First-principles data

| Formula | Symmetry | Functional | Result |
|---|---|---|---|
| monoclinic TiCu2Se3 | C2/m, No. 12 | DFT-r2SCAN | effective hole mass parallel to b 0.35 m_0; mh* (7° from c*) 0.98 m_0; mh at 7° to [100] 1.7 m_0 |
| CsZn4Sb3O12 | R3 | DFT-r2SCAN | basal-plane hole effective mass 5.0 m_0; m*h,∥c 14 m_0 |
| monoclinic SnLiCsAs2 | C2/m, No. 12 | r2SCAN+rVV10 | effective hole mass parallel to b 0.34 m_0; hole effective mass along the a axis 5.0 m_0; hole effective mass mh* normal to the (001) plane 34 m_0 |
| TbB3O6 | C2/c | DFT-r2SCAN | hole effective mass at 5 degrees from the direction perpendicular to the bc plane 1.2 m_0; hole effective mass mh* at 5° from [001] 3.1 m_0; effective hole mass parallel to b 5.0 m_0 |
| RaMg2As2 | P-3m1 | r2SCAN+rVV10 | basal-plane hole effective mass 0.59 m_0; m*h,∥c 0.93 m_0 |
| Li7PuO6 | R3 | DFT-r2SCAN | basal-plane hole effective mass 23 m_0; m*h,∥c 7.0 m_0 |
| C17H18O3S | P-1 | r2SCAN+rVV10 | hole mass 6° off [1−11] 24 m_0 |
| Ti3Pd4As4 | I-42m | DFT-r2SCAN | basal-plane hole effective mass 0.96 m_0; m*h,∥c 0.97 m_0 |